Simulation summary

harmonic transition-state theory on RPBE//rev-vdW-DF2 predicts that the reaction Rh(C2H4)2(acac)* → Rh(C2H4)(acac)* + C2H4* on Rh(211) precovered with 11.2 B per nm² (1.78 nm² cell, acac: acetylacetonate) (remark: DFT didn't follow the whole path; may be too fast, as any rise to the separated fragments isn't counted) has a log10 of the forward rate coefficient in s⁻¹ at 200 °C of 13.0, a log10 of the forward rate coefficient in s⁻¹ at 300 °C of 13.1, a log10 of the forward rate coefficient in s⁻¹ at 400 °C of 13.1 and a log10 γ at 300 °C, γ = reaction probability per gas-surface collision of -8.3.

HSE gives an Ag_{Al} center in alpha-Al2O3 (charge +1, spin 1/2, about C1 symmetry, nucleus: O with 3 Al at 1.83 to 1.94 Å and 1 Ag at 2.07 Å, 2.07 Å from the atom with the most spin) a smallest-magnitude principal value of the ¹⁷O hyperfine tensor of -21.8 MHz, a ¹⁷O principal hyperfine coupling constant (middle by magnitude) of -22.0 MHz, an oxygen-17 hyperfine interaction tensor eigenvalue farthest from zero of -140 MHz and a core-polarisation term of the isotropic ¹⁷O HFCC of 32.5 MHz.

r2SCAN on HSE06 geometries gives a Cu_{Si} center in 3C-SiC (3C polytype, charge 0, spin 3/2, about Td symmetry, nucleus: Cu with 4 C at 2.01 Å, part of the defect and with the most spin) (remark: transition-metal guests' couplings missed their lab check; the orbital term is left out, and may be large) an axial hyperfine parameter b of copper-63 (A∥ = a_iso + 2b) of 0.00 MHz.

DD-PBE0 on HSE06 geometries predicts that Y on Hf's site next to Zr on Hf's site in monoclinic HfO2 (P21/c) (charge +1, spin 1, about C1 symmetry, nucleus: Hf with 7 O at 2.08 to 2.15 Å, 2.15 Å from the atom with the most spin) has a net unpaired spin inside the atomic Voronoi polyhedron of -0.030 electrons.